First-principles data

According to r2SCAN meta-GGA, the F-Al pair (F_{i}–Al_{Ga}) in wurtzite GaN (charge +1, Cs symmetry, local vibrational mode: the 4th highest of 7, mostly of atoms other than the defect's F and Al, in a phonon gap) has a squared amplitude of the normalised mass-weighted eigenvector on one N atom at a distance of 1.53 Å from the defect F of 0.32, a kinetic energy fraction of the mode localized on a N atom near the defect of 0.28, a proportion of the vibrational mode's kinetic energy localised on the aluminum of the defect of 0.08, a KE(N)/KE(mode) for N at 1.85 Å from defect Al (higher ratio of 2 such atoms) of 0.03 and a fractional contribution to the mode's kinetic energy from the smaller contributor of 2 nitrogen atoms 1.85 Å from the defect's aluminum of 0.03.
At the r2SCAN meta-GGA level, the H-P pair (H_{i}–P_{Si}) in tetragonal HfSiO4 (#141) (charge 0, Cs symmetry, local vibrational mode: the 5th highest of 6, in a phonon gap) shows a proportion of the vibrational mode's kinetic energy localised on the phosphorus of the defect of 0.34, a KE(O)/KE(mode) for O at 1.61 Å from defect P (higher ratio of 2 such atoms) of 0.19, a fractional contribution to the mode's kinetic energy from the smaller contributor of 2 oxygen atoms 1.61 Å from the defect's phosphorus of 0.18, a proportion of the vibrational mode's kinetic energy localised on the hydrogen of the defect of 0.05 and an angle between the c axis and the displacement of the defect P atom of 90 °.
At the r2SCAN meta-GGA level, the Cu-C pair (Cu_{i}–C_{Si}) in α-quartz SiO2 (charge +1, C2 symmetry, local vibrational mode: the highest of 4) (remark: the structure may be metastable in r2SCAN; may lie within the host's longitudinal optical band) shows a proportion of the vibrational mode's kinetic energy localised on the carbon of the defect of 0.29, a KE(O)/KE(mode) for O at 1.36 Å from defect C (higher ratio of 2 such atoms) of 0.07, a fractional contribution to the mode's kinetic energy from the smaller contributor of 2 oxygen atoms 1.36 Å from the defect's carbon of 0.07, a fractional contribution of a nearby oxygen atom to the kinetic energy of the mode (greater of 2 such contributions) of 0.07, a mode kinetic energy fraction on the smaller contributor of 2 nearby O atoms of 0.07 and an angle between the c axis and the displacement of the defect C atom of 31 °.
At the r2SCAN meta-GGA level, the H-Si pair (H_{i}–Si_{C}) in 4H-SiC (#186) (4H polytype, charge -1, Cs symmetry, local vibrational mode: the 3rd highest of 3) shows a proportion of the vibrational mode's kinetic energy localised on the hydrogen of the defect of 0.94 and an angle between the c axis and the displacement of the defect H atom of 18 °.
According to r2SCAN meta-GGA, the P-C pair (P_{Si}–C_{Si}) in β-Si3N4 (#176) (charge 0, C1 symmetry, local vibrational mode: the highest of 4, mainly a stretch of N-P) has a squared amplitude of the normalised mass-weighted eigenvector on one N atom at a distance of 1.54 Å from the defect P of 0.76, a proportion of the vibrational mode's kinetic energy localised on the phosphorus of the defect of 0.16 and a kinetic energy fraction of the mode localized on a Si atom near the defect of 0.03.
According to r2SCAN meta-GGA, the H-C pair (H_{i}–C_{i}) in diamond (C) (charge +1, Cs symmetry, local vibrational mode: the 6th highest of 6 found about its light atoms, an asymmetric C-C-C stretch) has a fractional contribution to the mode kinetic energy from one C neighbor 1.44 Å from the defect's C of 0.39, a proportion of the vibrational mode's kinetic energy localised on the carbon of the defect of 0.32, a fractional contribution to the mode kinetic energy from one C neighbor 1.46 Å from the defect's C of 0.09, a proportion of the vibrational mode's kinetic energy localised on the hydrogen of the defect of 0.03 and an angle between ⟨110⟩ and the displacement of the defect C atom of 7 °.
At the r2SCAN meta-GGA level, the C-C pair (C_{i}–C_{i}) in c-Si (charge -1, C2h symmetry, local vibrational mode: the 5th highest of 5, mostly of atoms other than the defect's C and C) shows a fraction of the mode's kinetic energy on a Si atom 1.81 Å from the defect's C atom of 0.39, a fraction of the mode's kinetic energy on a Si atom 1.79 Å from the defect's C atom of 0.30 and a fraction of the mode's kinetic energy on a Si atom 1.76 Å from the defect's C atom of 0.17.
According to r2SCAN meta-GGA, the O-Cd pair (O_{P}–Cd_{In}) in cubic InP (#216) (charge 0, C3v symmetry, local vibrational mode: the 2nd highest of 2, in a phonon gap) (remark: the structure may be metastable in r2SCAN) has a proportion of the vibrational mode's kinetic energy localised on the oxygen of the defect of 0.78, a kinetic energy distribution (KED) fraction for the most strongly contributing of 3 In atoms located 2.21 Å from the defect O of 0.05, a KE(In)/KE(mode) for In at 2.21 Å from defect O (2nd highest ratio of 3 such atoms) of 0.05, a fraction of the mode's kinetic energy on an In atom 2.21 Å from the defect's O (3rd largest fraction among 3 such atoms) of 0.05 and an angle between ⟨111⟩ and the displacement of the defect O atom of 0 °.
At the r2SCAN meta-GGA level, interstitial N (N_{i}) in bixbyite In2O3 (#206) (charge +2, C1 symmetry, local vibrational mode: the 3rd highest of 3, mostly of atoms other than the defect's N) shows a squared amplitude of the normalised mass-weighted eigenvector on one O atom at a distance of 1.36 Å from the defect N of 0.47, a squared amplitude of the normalised mass-weighted eigenvector on one O atom at a distance of 1.34 Å from the defect N of 0.43 and a proportion of the vibrational mode's kinetic energy localised on the nitrogen of the defect of 0.09.
According to r2SCAN meta-GGA, the Si-C pair (Si_{Al}–C_{Al}) in alpha-Al2O3 (charge +2, C3 symmetry, local vibrational mode: the 2nd highest of 2, mostly of atoms other than the defect's C and Si) has a kinetic energy distribution (KED) fraction for the most strongly contributing of 3 O atoms located 1.30 Å from the defect C of 0.33, a KE(O)/KE(mode) for O at 1.30 Å from defect C (2nd highest ratio of 3 such atoms) of 0.33 and a fraction of the mode's kinetic energy on an O atom 1.30 Å from the defect's C (3rd largest fraction among 3 such atoms) of 0.33.
At the r2SCAN meta-GGA level, the H-H pair (H_{i}–H_{i}) in zinc-blende Si0.5Ge0.5 (#216) (an ordered alloy, charge 0, C2v symmetry, local vibrational mode: the highest of 4, mainly a stretch of H-H) shows a kinetic energy distribution (KED) fraction for one of the two H atoms in the defect of 0.50, a fraction of the mode's kinetic energy on the other of the two defect H atoms of 0.50 and an angular deviation from ⟨110⟩ of the motion of one atom of the defect's hydrogen pair of 4 °.
At the r2SCAN meta-GGA level, the H-S pair (H_{i}–S_{O}) in monoclinic HfO2 (charge -1, at a 3-fold site of O, C1 symmetry, local vibrational mode: the highest of 3) shows a proportion of the vibrational mode's kinetic energy localised on the hydrogen of the defect of 0.98.
According to r2SCAN meta-GGA, the H-Si pair (H_{i}–Si_{Ga}) in zinc-blende GaAs (charge 0, C3v symmetry, local vibrational mode: the 3rd highest of 3, 2-fold degenerate) has a proportion of the vibrational mode's kinetic energy localised on the silicon of the defect of 0.81, a kinetic energy distribution (KED) fraction for the most strongly contributing of 3 As atoms located 2.39 Å from the defect Si of 0.06, a KE(As)/KE(mode) for As at 2.39 Å from defect Si (2nd highest ratio of 3 such atoms) of 0.06 and a fraction of the mode's kinetic energy on an As atom 2.39 Å from the defect's Si (3rd largest fraction among 3 such atoms) of 0.06.
According to r2SCAN meta-GGA, C on N's site next to interstitial H in wurtzite AlN (P63mc) (charge 0, Cs symmetry, local vibrational mode: the only one, mainly a stretch of C-H) has a proportion of the vibrational mode's kinetic energy localised on the hydrogen of the defect of 0.92, a proportion of the vibrational mode's kinetic energy localised on the carbon of the defect of 0.08 and an angle between the c axis and the displacement of the defect H atom of 70 °.
According to r2SCAN meta-GGA, the H-H pair (H_{i}–H_{i}) in β-Ga2O3 (#12) (charge 0, Cs symmetry, local vibrational mode: the 4th highest of 4, mainly a rattling of the whole H2 molecule) (remark: the structure may be metastable in r2SCAN; may lie within the host's longitudinal optical band) has a fraction of the mode's kinetic energy on the other of the two defect H atoms of 0.50 and a kinetic energy distribution (KED) fraction for one of the two H atoms in the defect of 0.33.
At the r2SCAN meta-GGA level, a native O interstitial (O_{i}) in cassiterite (SnO2) (charge +1, C1 but nearly C2 symmetry, local vibrational mode: the 2nd highest of 2, in a phonon gap) shows a mode kinetic energy fraction on O at 1.33 Å from the defect's O of 0.41, a proportion of the vibrational mode's kinetic energy localised on the oxygen of the defect of 0.31, a kinetic energy fraction of the mode localized on an O atom near the defect of 0.08, a fraction of the mode's kinetic energy on a Sn atom 2.10 Å from the defect's O atom of 0.03 and an angle between the c axis and the displacement of the defect O atom of 86 °.
According to r2SCAN meta-GGA, the O-Si pair (O_{i}–Si_{Zr}) in monoclinic ZrO2 (charge 0, at a 3-fold site of O, C1 symmetry, local vibrational mode: the 2nd highest of 2, mainly a stretch of O-Si) (remark: the structure may be metastable in r2SCAN) has a squared amplitude of the normalised mass-weighted eigenvector on one O atom at a distance of 1.66 Å from the defect Si of 0.69, a proportion of the vibrational mode's kinetic energy localised on the silicon of the defect of 0.15, a mode kinetic energy fraction on O at 1.45 Å from the defect's O of 0.04, a proportion of the vibrational mode's kinetic energy localised on the oxygen of the defect of 0.03 and a squared amplitude of the normalised mass-weighted eigenvector on one O atom at a distance of 1.79 Å from the defect Si of 0.03.
At the r2SCAN meta-GGA level, interstitial N (N_{i}) in monoclinic InGaZnO4 (#10) (Ga and Zn ordered in rows, charge +3, C1 symmetry, local vibrational mode: the 3rd highest of 3 found about its light atoms) (remark: further local modes may be missing) shows a squared amplitude of the normalised mass-weighted eigenvector on one O atom at a distance of 1.28 Å from the defect N of 0.46, a squared amplitude of the normalised mass-weighted eigenvector on one O atom at a distance of 1.25 Å from the defect N of 0.41 and a proportion of the vibrational mode's kinetic energy localised on the nitrogen of the defect of 0.12.
According to r2SCAN meta-GGA, the N-Cl pair (N_{S}–Cl_{S}) in 2H-WS2 (2H polytype, at the measured lattice, charge 0, C3v symmetry, local vibrational mode: the highest of 3, 2-fold degenerate) has a proportion of the vibrational mode's kinetic energy localised on the nitrogen of the defect of 0.96.